Calculated properties

Q: What does r2SCAN give for ScTiBe2Si2 in P-3m1?
A: The ħω_p is 4.19 eV, the Fermi-surface rms average of v_F is 4.96 ×10⁵ m/s, the bulk resistivity × electron mean free path is 14.4 ×10⁻¹⁶ Ω m², the ω_p,min is 3.88 eV, the highest plasma frequency ω_p in any direction is 4.34 eV and the product of resistivity and electron mean free path along the most favourable axis is 13.2 ×10⁻¹⁶ Ω m².

Q: What does r2SCAN give for BaPt2Zn4 in P42/mnm?
A: The ratio of absorption cross-section to particle volume for a small sphere suspended in water at wavelengths of 400 to 700 nm is 17 μm²/μm³ and the ratio of absorption cross-section to particle volume for a small sphere suspended in water at wavelengths of 700 to 1350 nm is 5.9 μm²/μm³.